DFT results

| formula | space group | case | functional | remark | result |
|---|---|---|---|---|---|
| non-crystalline Na2Si2O5 | - | reaction Na-O + NH3 → Na-NH2 + H-O of one molecule with one Na-O bond, for cleavage of one typical Na–O bond of length 2.28 Å, Na center bound to 5 O, departing O bound to 1 Si and 3 Na, angles at O of 86°, 99° and 134° to the bond | transition-state theory on r²SCAN+rVV10 | not checked against measurements; a learned potential made the glass; other bonds change too; may be several orders of magnitude too high; the search is unsure in glasses with a metal; includes a lasting rearrangement of the glass; no tunnelling or back reaction | log10 of the rate per bond in s⁻¹ (in equilibrium with the gas at 1 bar, 25 °C) -23.1 |
| amorphous 2:3:1 indium-gallium-zinc oxide | - | H atom (neighbours Ga at 1.62 Å (which has 4 O), In at 2.07 Å (6 O); nearest O at 2.35 and 2.58 Å) at an O vacancy with one H 3.4 Å away (charge 0; as H on metal; the missing O was bonded to 2 In and 2 Ga; the metals nearest to the vacant site are In at 2.2 Å, In at 2.3 Å, Zn at 2.4 Å, In at 2.7 Å and Ga at 3.2 Å) | r2SCAN meta-GGA | not checked against measurements; a learned potential made the glass; this form is never the stable one in HSE06 | isotropic ¹H hyperfine coupling 5.4 MHz; principal ¹H hyperfine value (smallest in size) 4.6 MHz; principal ¹H hyperfine value (middle in size) 5.0 MHz; principal ¹H hyperfine value (largest in size) 6.7 MHz |
| (101)-oriented alpha-cristobalite SiO2 with 4.9 Q3 Si-OH surface sites per nm² | - | loss peak (mostly the umbrella of CH3 bonded to Si) in the infrared difference spectrum (after less before, reacting groups only, field normal to the surface, 20 cm-1 line width) of the step O-SiMe3* + ZrCp(NMe2)3 → O-Zr(C5H5)(NMe2)2* + SiMe3(NMe2) (earlier: SiMe3(NMe2) binds at O-H and loses NMe2 as HNMe2), cell area 1.6 nm² | r²SCAN+rVV10 | not checked against measurements; the product may have lower forms | infrared intensity lost (per cell, as that of one line of the same height) 15 km/mol |
| GaN(0001) (0.75 ML NH2 and 0.25 ML NH3 filling the Ga top sites) + 3.8 HF adsorbed per nm² | - | 1.05 nm² surface cell | r²SCAN+rVV10 | the polar slab has an unscreened field | mean Bader charge before the modification (surface Ga bonded to 1 F of the added atoms) 1.68 e; mean Bader charge after the modification (surface Ga bonded to 1 F of the added atoms) 1.77 e; mean length of the intact back bonds to N before the modification (surface Ga bonded to 1 F of the added atoms) 1.949 Å; mean length of the intact back bonds to N after the modification (surface Ga bonded to 1 F of the added atoms) 1.925 Å |
| CF2 on the α-Al2O3(0001) facet, hydroxylated with 5.1 terminal and 5.1 bridging OH per nm² | - | undissociated, 0.73 molecules/nm² | r²SCAN+rVV10 | at best metastable, as a reacted form is lower in r2SCAN+rVV10; a bond of the surface opens | net Bader charge on the adsorbate -0.25 e; vacuum level shift on adsorption 0.37 eV |
| GaP (space group F-43m) doped with Zn to 1.5×10²¹ cm⁻³ (6.25% substitution of Ga) | - | ordered array of charge-neutral dopants, undoped r2SCAN cell parameters, dopant point group -43m | r2SCAN meta-GGA | not checked against measurements | mean nearest-neighbor distance of Zn 2.351 Å; displacement of Zn from the lattice site 0.00 Å; mean nearest-neighbor distance of the replaced atom in the undoped host 2.361 Å |
| antimonselite (Sb2Se3) | - | Zr substituting for Sb, 4c site, 5 selenium neighbours, average distance 2.84 Å, chemical potentials fixed at the pure-element values | r²SCAN+rVV10 with HSE06 band edges | not checked against measurements | formation energy with Fermi level in mid gap -3.10 eV; most stable charge with Fermi level in mid gap 1 e |
| a-GaZnO (Ga:Zn = 2:1) | - | Ga atom (bonded to 4 O at 1.82 to 1.86 Å) (the 3rd highest in coupling of 4 such), melt-quench model no. 8, without defects | HSE06 on r²SCAN geometries | such values missed their lab check; a learned potential made the glass; the sign means little, as η is near 1 | quadrupole coupling C_Q of ⁷¹Ga -11.5 MHz |
| an extra Ge atom in amorphous Ru50Ti50 | - | relaxed from the largest voids, mean over sites | PBEsol on r²SCAN geometries | the same calculation in r2SCAN missed its lab check; a learned potential made the glass; single hops understate the barrier to diffusion | barrier of the easiest single hop 1.11 eV |
| orthorhombic MoN | Pnma | Na impurity, element-rich limits at μ_i = μ_i(pure element) or where a vacancy formation energy reaches zero, other compounds neglected | RPBE on r²SCAN geometries | the same calculation in r2SCAN missed its lab check; the perfect host can distort, which makes this less sure; this route is in doubt | equilibrium activation energy of diffusion by Mo vacancies, from its most stable site (Mo-rich) 2.96 eV; equilibrium activation energy of diffusion by Mo vacancies, from its most stable site (N-rich) 2.52 eV |
| amorphous 4:1:1 indium-gallium-zinc oxide | - | O atom (bonded to 3 In and 1 Ga; 3.34 Å from the defect) at an O vacancy holding two H (charge +2; as one H on metal and a hydroxyl; the missing O was bonded to 3 In and 1 Zn; nearest metals In at 2.1 Å, In at 2.3 Å, Zn at 2.3 Å, In at 2.6 Å and Ga at 3.3 Å) | LAK on r²SCAN geometries | such values missed their lab check; a learned potential made the glass | quadrupole coupling C_Q of ¹⁷O 2.07 MHz |
| amorphous In-Ga-Zn oxide (In:Ga:Zn = 1:3:6) | - | Zn atom (bonded to 4 O; 3.26 Å from the defect) at interstitial H (charge -1; as H on metal; nearest metals Zn at 1.7 Å, Zn at 1.7 Å, Zn at 3.1 Å, Zn at 3.1 Å and Zn at 3.3 Å) | r2SCAN meta-GGA | not checked against measurements; a learned potential made the glass; usually not the lowest form at this charge; without the cell's charged background, about 0.2 eV higher per unit of positive charge; with the core hole its sign may differ | initial-state Zn 1s binding-energy shift (relative to its element's mean in the defect-free film) -0.32 eV; initial-state Zn 1s binding-energy shift (relative to the same atom without the defect) -0.04 eV |